Task: estimate the DFT-HSE06 result for K2Li3GaSe4 (space group Ibam).
Answer: computed bandgap 3.22 eV

Task: estimate the DFT-r2SCAN result for a (100) slab of Nb3GaSi5 (space group C2).
Answer: E_vac − EF 4.05 eV

Task: estimate the a learned potential, on slabs that it relaxed and DFT didn't result for AgCu2AsSe4 (space group I-42m).
Answer: Wulff-averaged surface energy from slabs optimized by a machine learning interatomic potential without DFT relaxation 0.46 J/m², relative area of the predominant {hkl} family on the equilibrium crystal shape (ECS), from MLIP-optimized slabs without DFT reoptimization 58 %, flatness of the Wulff construction from slabs optimized with a machine-learned interatomic potential and not with DFT 1.16, Wulff shape elongation (MLIP-relaxed slabs, no DFT relaxation) 1 and Wulff shape sphericity (MLIP-relaxed slabs, no DFT relaxation) 0.93

Q: What does r²SCAN+rVV10 give for a (01-11) slab of CaMgS2 (space group P3m1) (remark: may be polar)?
A: The surface formation energy is 0.80 J/m².

Q: What does DFT-r2SCAN give for Zn8Hf12N9 (space group P3) (treated as non-magnetic)?
A: The D_calc is 11.74 g/cc, the cohesive energy (E_coh) is 5.71 eV per atom and the DOS at the Fermi level is 0.458 per eV per atom.

Task: estimate the G0W0 with spin-orbit coupling result for PZT 75/25 (space group I4mm).
Answer: computed bandgap 3.52 eV

Task: estimate the DFT-r2SCAN result for LiIn (space group Pm-3m).
Answer: D_calc 5.28 g/cc, signed distance to the hull of all other phases (positive above) 29 meV/atom, cohesive energy (E_coh) 2.33 eV per atom and DOS at the Fermi level 0.28 per eV per atom
Experimentally, LiIn (Fd-3m) has a density of 5.158 g/cm³ (single crystal, 293 K).

Task: estimate the DFT-r2SCAN result for BePtBr6 (space group Ibam).
Answer: enthalpy of formation -0.61 eV per atom

Q: What does DFT-r2SCAN give for Ti31N38 (space group P-4m2)?
A: The enthalpy of formation is -1.67 eV per atom.

Q: What does DFT-r2SCAN give for Li10Zn8N9 (space group P31m)?
A: The bulk modulus K is 121 GPa.

Q: What does DFT-r2SCAN give for a (0001) slab of Ni5Sb4O15 (space group P-3) (remark: on (0001), O next to Ni, H to O)?
A: The r2SCAN energy of H2O fragments coadsorbed on neighboring sites is -0.12 eV.

Q: What does r²SCAN+rVV10 give for Ag3F4 (space group R-3m) (remark: the magnetic order is undecided)?
A: The maximum on-site magnetic moment is 0.18 μ_B, the net magnetization is 0.09 T, the abs(P(EF)) is 40 % and the energy of the lowest non-ferromagnetic order relative to the ferromagnetic state is 1 meV per magnetic atom.